{"formula": "amorphous In-Ga-Zn oxide (In:Ga:Zn = 10:1:1)", "case": "O atom (of a hydroxyl; neighbours Zn at 1.93 Å (which has 5 O), In at 2.08 Å (6 O); H at 0.996 Å; 1.0 Å from the defect) at interstitial H (charge +1; as a hydroxyl; nearest metals In at 2.6 Å, In at 2.6 Å, Zn at 2.7 Å, In at 2.8 Å and In at 3.3 Å)", "xc": "r2SCAN ΔSCF", "remark": "a learned potential made the glass; without the cell's charged background, about 0.2 eV higher per unit of positive charge", "O 1s binding energy relative to the average for oxygen in the defect-free film [eV]": 0.90}
{"formula": "rhodium aluminide", "sg": "Pm-3m", "case": "Ni_Rh defect, rich limits set by the pure elements or spontaneous vacancies, ignoring other compounds", "xc": "PBEsol on r2SCAN geometries", "remark": "not checked against measurements", "dissolution energy of Ni from bulk Ni (Rh-rich) [eV]": 1.17, "dissolution energy of Ni from bulk Ni (Al-rich) [eV]": -0.77}
{"formula": "adsorbed SiHCl3 on tetragonal MoSi2(112) (Si termination, 14.5 F/nm² preadsorbed)", "case": "1.24 nm² cell", "xc": "rev-vdW-DF2", "remark": "the surface itself rearranges; the layer has a lower arrangement that the search missed; may include a further rebuilding of the surface", "adsorbate net charge from Bader charge analysis [e]": 0.05, "work-function difference between the surface with and without the adsorbate [eV]": -0.46, "top harmonic vibrational frequency of the adsorbed species [cm-1]": 2238}
{"formula": "SiC", "sg": "F-43m", "case": "Ta on Si's site at the Si core of the 90° Shockley partial, Burgers vector 1/6⟨112⟩, line along ⟨110⟩, glide plane (111), core structure: glide set, with the double-period reconstruction, one defect per 12.3 Å of line", "xc": "HSE06 on r2SCAN geometries", "remark": "the same calculation in r2SCAN missed its lab check in Si", "dislocation binding energy for a Fermi level 0.64 eV above the valence band maximum, positive if attractive [eV]": 0.88, "dislocation binding energy for a Fermi level 2.23 eV above the valence band maximum, positive if attractive [eV]": 1.10}
{"formula": "low quartz (silica)", "case": "As_Si–S_O complex, charge 0, spin 1/2, about C1 symmetry, nucleus: S with 1 Si at 2.07 Å and 1 As at 2.34 Å, part of the defect and with the most spin", "xc": "HSE06", "remark": "the isotropic part lacks core polarization", "isotropic hyperfine parameter a for ³³S [MHz]": 17.3, "³³S axial hyperfine coupling constant b (where A∥ = a + 2b) [MHz]": 49.2}
{"formula": "an extra S atom in amorphous Ti42Si8N50", "case": "mean over cells, without zero-point energy", "xc": "r2SCAN", "remark": "not checked against measurements; the glass itself settled at a site, which makes this unsure; a most stable site has a host atom moved to another place, and a lower one may have been missed; a cell of the glass isn't fully settled; a site's energy may be too low, if the glass itself settled; a learned potential made the glass", "absorption energy per atom at the most stable site relative to triplet-state S2 gas [eV]": -2.79}
{"formula": "bare, unpassivated (001) surface of the monoclinic polymorph of HfO2", "case": "surface O atom (bonded to Hf, and to Si of the adsorbate; 0.4 Å above the adsorbate-free surface's top heavy atom) beside reacted SiH(NMe2)3 (split into C4H13N2Si (on Hf and O) and C2H6N (on Hf)), coverage 0.95 per nm²", "xc": "r2SCAN on r2SCAN+rVV10 geometries", "remark": "the surface is metastable, as it has a lower form; other products may be lower", "ground-state partial charge on O from Bader analysis [e]": -1.48, "Bader charge of O with the core hole (hole charge included) [e]": -0.85}
{"formula": "amorphous InGaZnO4 (a-InGaZnO4)", "case": "Zn atom (neighbours O at 1.96, 2.12 and 2.15 Å; H at 1.78 Å; nearest metal Zn at 2.51 Å; 1.56 Å from the defect) at an O vacancy holding one H (charge -1; as H on metal; the missing O was bonded to 1 Ga and 3 Zn; nearest metals Zn at 1.6 Å, Zn at 1.8 Å, Ga at 1.9 Å, Zn at 2.0 Å and In at 3.4 Å)", "xc": "LAK on r2SCAN geometries", "remark": "such values missed their lab check; a learned potential made the glass; metals trap two of the electrons, and in HSE06 such forms are almost never as stable as charge +1", "⁶⁷Zn quadrupole coupling constant (C_Q) [MHz]": 7.7, "electric field gradient asymmetry parameter": 0.55}
{"formula": "isolated Pd adatom at the A step of stepped Al(111) (square microfacet)", "xc": "transition-state theory on RPBE with r2SCAN+rVV10's prefactor", "remark": "the same calculation in r2SCAN+rVV10 missed its lab check on barriers; the adatom is metastable, as it's lower once it enters or rearranges the surface", "on-terrace surface-diffusion hopping rate per path at 25 °C [s⁻¹]": 1.1e+11}
{"formula": "amorphous oxide with a metal composition of In:Ga:Zn = 2:1:3", "case": "Zn atom (bonded to 4 O; to 5 O without the defect; 2.65 Å from the defect) at interstitial H (charge -1; as a hydroxyl; nearest metals Zn at 2.3 Å, In at 2.5 Å, Zn at 2.6 Å, In at 2.8 Å and In at 2.8 Å)", "xc": "r2SCAN", "remark": "not checked against measurements; a learned potential made the glass; it may ionize in a larger cell; metals trap two of the electrons, and in HSE06 such forms are almost never as stable as charge +1; without the cell's charged background, about 0.2 eV higher per unit of positive charge; with the core hole its sign may differ", "Zn 1s binding energy shift in the initial-state approximation, relative to the Zn mean in the pristine film [eV]": 0.17, "change in the atom's initial-state Zn 1s binding energy on introducing the defect [eV]": 0.45}
{"formula": "gallium phosphide", "case": "Zn_Ga–H_i complex, charge -1, spin 1/2, about Cs symmetry, nucleus: Ga with 4 P at 2.36 Å, 3.89 Å from the atom with the most spin", "xc": "HSE06", "remark": "this charge is never the stable one; the isotropic part lacks core polarization", "smallest-magnitude principal value of the ⁶⁹Ga hyperfine tensor [MHz]": 87.9, "middle principal value of A(⁶⁹Ga) by magnitude [MHz]": 89.6, "gallium-69 hyperfine parameter along the principal axis of strongest coupling [MHz]": 102}
{"formula": "clean Si0.25Ge0.75(001)-2×1", "case": "band of the Si-H stretch of SiH bonded to two Ge and Si (one mode per cell) at the reacting site after the step SiH3CH3(g) → SiH2CH3* + H* (at the two atoms of one dimer (bare Si and bare Si)), 2.5 nm² cell", "xc": "PBEsol", "remark": "not checked against measurements; the product may have lower forms; rough, from few k-points", "infrared band strength per cell, summed over the two in-plane axes [km/mol]": 8.2}
{"formula": "aluminum nitride", "case": "Si_Al–V_Al complex, charge +1, spin 3/2, about C1 symmetry, nucleus: Al with 4 N at 1.87 to 1.89 Å, 1.88 Å from the atom with the most spin", "xc": "HSE06", "remark": "the ground state is unsure; the isotropic part lacks core polarization", "smallest-magnitude principal value of the ²⁷Al hyperfine tensor [MHz]": -8.74, "²⁷Al principal hyperfine constant Aii (middle in magnitude) [MHz]": -9.77, "largest-magnitude principal value of the ²⁷Al hyperfine tensor [MHz]": -10.0}
{"formula": "MFM capacitor at 0 V (ferroelectric: Pca21 Hf0.5Zr0.5O2 (111), both electrodes: Rh (111))", "case": "6 cation planes thick, ordered alloy, fcc Rh strained to fit the film, abrupt single-domain model, polarization counted from cubic fluorite, with 1/2 O added for each outermost cation at its top interface, polarized away from the top interface", "xc": "LDA on r2SCAN+rVV10 geometries", "remark": "the same calculation in HSE06 missed its lab check", "electron injection barrier at the electrode from which the polarization points away [eV]": 2.25, "electron Schottky barrier height with polarization pointing toward the interface [eV]": 1.88, "hole Schottky barrier height with polarization pointing away from the interface [eV]": 1.70, "hole Schottky barrier height with polarization pointing toward the interface [eV]": 2.06}
{"formula": "an extra W atom in hydrogenated amorphous silicon carbonitride (SiCN:H) with 21% H", "case": "charge +4, Fermi level at mid-gap, mean over cells' lowest sites", "xc": "r2SCAN", "remark": "not checked against measurements; the glass is a bond-switching model; the guest binds to a flaw of the glass in some cells; the glass settled further in some cells", "E_sol vs. bulk W [eV]": 7.04, "solution energy referenced to the isolated W atom [eV]": -0.89}
{"formula": "boron nitride", "sg": "P6_3mc", "case": "wurtzite structure, in tension along [0001], other stresses relaxed", "xc": "HSE06 on r2SCAN geometries", "remark": "on a coarse k-mesh that may miss the band edges", "band-gap energy at the highest point of the r2SCAN stress–strain curve [eV]": 6.78}
{"formula": "Se-doped InAlP2 (P4̅m2), 6.25% Se_P, 1.4×10²¹ cm⁻³", "case": "ordered alloy, periodic array of neutral dopants, at the undoped r2SCAN lattice, no spin-orbit coupling", "xc": "r2SCAN", "remark": "not checked against measurements", "EF relative to the CB edge (undoped host, rigid bands, equal number of added electrons) [eV]": 0.377, "rigid-band density of states at the Fermi level of the undoped host at the same electron concentration [per eV per cm³]": 7.2e+21}
{"formula": "the aqueous cleavage of the Si-N bond of Si(NH2)F2-N(SiH3)2 (a cluster model of silicon nitride) by HF2⁻ with NH4⁺", "case": "3 further explicit waters, etchant at 1 mol/L, its parts already together, associative path", "xc": "ωB97M-V/C-PCM//B3LYP-D4", "remark": "this method missed its lab check", "relative Gibbs energy of intermediate 4 (adduct, 25 °C, separated reactants taken as zero) [kJ/mol]": -41.2, "Gibbs energy change from the separated reactants to the fifth transition state (Si–N bond rupture) at 25 °C [kJ/mol]": -32.8, "Gibbs free energy of the product complex relative to the separated reactants at 25 °C [kJ/mol]": -100.4}
{"formula": "reaction MoCp2* + H* → Mo(Cp)* + CpH* on Mo(111)", "xc": "harmonic transition-state theory on RPBE//rev-vdW-DF2", "remark": "an adsorbate's ring lies on the surface, and has nearly left its metal; the saddle is only one stage's, and another may be higher; DFT didn't follow the whole path", "log10 of the forward rate coefficient in s⁻¹ per surface site at 200 °C, for unit coverages of the reactants": -2.1, "log10 of the forward rate coefficient in s⁻¹ per surface site at 300 °C, for unit coverages of the reactants": 0.5, "log10 of the forward rate coefficient in s⁻¹ per surface site at 400 °C, for unit coverages of the reactants": 2.4}
{"formula": "amorphous Ga-Zn oxide (Ga:Zn = 1:2)", "case": "Zn atom (bonded to 4 O at 1.92 to 2.09 Å), defect-free, quenched sample 5", "xc": "r2SCAN with semicore states", "remark": "such values missed their lab check; a learned potential made the glass", "⁶⁷Zn quadrupole coupling constant (C_Q) [MHz]": 17.8}
{"formula": "the gas-phase protolysis In(CH3O)Cl2 + CH3OH → In(CH3O)2Cl + HCl", "xc": "collision-limit rate theory on ωB97M-V//ωB97X-D3(BJ)", "remark": "this method missed its lab check on rates; no saddle was found, and the real rate may be far lower", "log10 of an upper limit on the rate constant (cm³ molecule⁻¹ s⁻¹) at 100 °C in the high-pressure limit": -22.2, "log10 of an upper limit on the rate constant (cm³ molecule⁻¹ s⁻¹) at 200 °C in the high-pressure limit": -19.7, "log10 of an upper limit on the rate constant (cm³ molecule⁻¹ s⁻¹) at 300 °C in the high-pressure limit": -18.0, "log10 of an upper limit on the rate constant (cm³ molecule⁻¹ s⁻¹) at 400 °C in the high-pressure limit": -16.9}
{"formula": "additional Mo atom in BPSG containing three B and two P atoms for every 14 Si atoms", "case": "mean over cells' lowest sites", "xc": "HSE06 on r2SCAN geometries", "remark": "not checked against measurements; the glass is a bond-switching model", "transition level ε(+3/+2) measured from the VBM [eV]": 0.93, "transition level ε(+2/+1) measured from the VBM [eV]": 3.41, "transition level ε(+1/0) measured from the VBM [eV]": 3.64}
{"formula": "otherwise bare Si0.5Ge0.5(001)-2×1", "case": "reaction Cl* + H* → HCl(g) (recombinative desorption) at the two atoms of one dimer (Si-Cl and Si-H), 2.46 nm² cell", "xc": "r2SCAN+rVV10", "remark": "this method missed its lab check on barriers; a lower path may exist; one random arrangement of the alloy; the saddle may be that of another motion", "ΔE‡ [eV]": 2.85, "energy barrier of the reverse surface reaction, from adsorbed products [eV]": 0.05, "ΔE‡_overall, largest rise from any state to a subsequent one, desorption step included [eV]": 2.86}
{"formula": "luzonite Ga0.75Al0.25As", "case": "Ru_Al defect, an ordered alloy", "xc": "r2SCAN", "remark": "the spin is unsure", "number of unpaired electrons in the +1 charge state": 0.0, "number of unpaired electrons in the 0 charge state": 1, "number of unpaired electrons in the -2 charge state": 3, "local magnetic moment on the Ru atom in charge state 0, within its PAW sphere [μB]": 0.54, "local magnetic moment on the Ru atom in charge state -2, within its PAW sphere [μB]": 1.68}